Calculated properties

At the r2SCAN meta-GGA level, a film of Au on Cd2SeTe(110) shows an areal energy density of the interface of 0.664 J/m2.
At the r2SCAN meta-GGA level, a film of Sb on BeTe(110) shows an areal energy density of the interface of 0.718 J/m2.
According to r2SCAN meta-GGA, a film of Gd on CdZnTe2(110) has an areal energy density of the interface of -2.25 J/m2.
At the r2SCAN meta-GGA level, a film of Nb on ZnS(001) shows an areal energy density of the interface of -0.588 J/m2.
According to r2SCAN meta-GGA, a film of Pd on CdSe(0001) has an areal energy density of the interface of 0.341 J/m2.
According to r2SCAN meta-GGA, a film of Ni3Si on Ge(001) has an areal energy density of the interface of 1.03 J/m2.
According to r2SCAN meta-GGA, a film of Be on InAs(110) has an areal energy density of the interface of 1.70 J/m2.
At the r2SCAN meta-GGA level, a film of PtGa2 on Si(110) shows an areal energy density of the interface of 0.796 J/m2.
According to r2SCAN meta-GGA, Ca on BAs(110) has an areal energy density of the interface of -2.79 J/m2.
At the r2SCAN meta-GGA level, a film of TiGe2 on InGaP2(110) shows an areal energy density of the interface of 0.541 J/m2.
At the r2SCAN meta-GGA level, a film of Sn on InAs(001) shows an areal energy density of the interface of 0.178 J/m2.
According to r2SCAN meta-GGA, a film of Be on BeTe(110) has an areal energy density of the interface of 2.00 J/m2.
At the r2SCAN meta-GGA level, a film of NiSi2 on Si(111) shows an areal energy density of the interface of 0.350 J/m2.
At the r2SCAN meta-GGA level, a film of W on BeTe(110) shows an areal energy density of the interface of 2.22 J/m2.
At the r2SCAN meta-GGA level, a film of Rh on InAs(001) shows an areal energy density of the interface of 0.276 J/m2.
At the r2SCAN meta-GGA level, a film of W on In2AsP(001) shows an areal energy density of the interface of 1.43 J/m2.
According to r2SCAN meta-GGA, a film of Ho on BeTe(001) has an areal energy density of the interface of -1.21 J/m2.
At the r2SCAN meta-GGA level, a film of Y3Ge5 on AlGaAs2(001) shows an areal energy density of the interface of -0.149 J/m2.
According to r2SCAN meta-GGA, a film of Cu on AlSb(001) has an areal energy density of the interface of 0.825 J/m2.
At the r2SCAN meta-GGA level, V3Si on InAs(001) shows an areal energy density of the interface of 1.04 J/m2.
According to r2SCAN meta-GGA, a film of Ti2AlN on BeTe(110) has an areal energy density of the interface of -0.0878 J/m2.
According to r2SCAN meta-GGA, a film of Sb on CdSe(0001) has an areal energy density of the interface of 0.378 J/m2.
According to r2SCAN meta-GGA, a film of Y3Ge5 on Ge(001) has an areal energy density of the interface of 0.635 J/m2.
At the r2SCAN meta-GGA level, a film of α-FeSi2 on Ge(110) shows an areal energy density of the interface of 1.39 J/m2.